Computed values

Within RPBE+D4, the coincidence interface of tetragonal MoSi2(110) with two sheets of graphene (matched at 4:13 surface cells, rotated by 13.9°, graphene strained by 2.1% and 1.8%) (remark: not checked against measurements; an idealized interface; its dispersion energy is unsure; its electronic or magnetic state is unsure) is found to have a work of separation on the MoSi2 side of the interface, with the MoSi2 interfacial layer left behind of 5.58 J/m^2.